Calculated properties

crystal  symmetry  system  functional  remark  result  experiment
orthorhombic Co-Pt-Cu-Ni compound Co4Pt2Cu3Ni3  Pmm2  1 + 1 superlattice  DFT (r2SCAN)  -  total magnetic moment per atom 0.8 Bohr magnetons per atom  -
orthorhombic niobium molybdenum arsenide (NbMoAs2)  Imm2  1 + 1 superlattice  DFT (r2SCAN)  -  Θ_D (elastic) 456.1 K  -
Ni2GaSnAl  P2/c  2 + 2 superlattice  DFT (PBEsol)  -  calculated bandgap energy 0.0 eV  -
orthorhombic Li4CaPbP2H2  Amm2  1 + 1 superlattice  SCAN  -  calculated bandgap energy 0.0 eV  -
tetragonal Cr-In-Ga compound Cr8InGa  P4/m  1 + 1 superlattice  PET-OMat-S (machine-learned potential)  not the ground state  modulus of rigidity (Hill average) 81.43 GPa; isotropic Young's modulus in the Voigt–Reuss–Hill (VRH) scheme 213.8 GPa; Poisson's ratio (Voigt–Reuss–Hill average) 0.312; isotropic aggregate V_P 6.159 km/s; polycrystalline transverse sound velocity 3.216 km/s; Θ_D (elastic) 459.6 K  -
tetragonal Ir-Ni compound IrNi4  I4/m  -  MS-B86bl  -  density of states within about 0.4 eV of the Fermi energy 1.366 states/eV per atom; spin polarisation near the Fermi level -18.12 %; maximum local spin moment 0.578 μB  -
orthorhombic Au-Cu-Ag-In compound Au8CuAgIn2  Pmma  2 + 2 superlattice  WC  doubtful: it includes the strain energy of another functional's geometry  formation energy -0.1 eV atom⁻¹  -
Rb2SrCaP2  P-4m2  -  SCAN  -  m_h* (harmonic average over directions) 1.112 m_0  -
tetragonal manganese nickel sulfide (MnNiS2)  P-4m2  -  r2SCAN+rVV10  -  a 3.561 Å; c lattice constant 5.052 Å; density ρ 4.608 g/cm3; avg. NN distance r_NN 2.181 Å; average distance from S to its 4 nearest neighbors 2.181 Å  -
Co2C  Pnnm  -  hybrid DFT (HSE06)  -  formation energy 0.6 eV atom⁻¹  formation enthalpy = 16.8 kJ/mol (298 K)
BaGa3Ge  I4mm  -  optB88-vdW  -  density of states within about 0.4 eV of the Fermi energy 0.311 states/eV per atom  -
monoclinic Rh2BiSbS2  P21  2 + 2 superlattice  vdW-DF2  -  m_h* (harmonic average over directions) 0.384 m_0  -